DFT results

Task: estimate the vdW-DF3-opt2 result for In3P2Sb [Cmc2_1] (remark: doubtful: it includes the strain energy of another functional's geometry).
Answer: ΔH_f -0.1 eV per atom

Task: estimate the r2SCAN+rVV10+SOC result for the (10-10) surface of YPt2Sn [P63/mmc] (11.7 Å film).
Answer: near-Fermi-level density of states (DOS, window half-width ≈ 0.2 eV) 0.454 states/eV per atom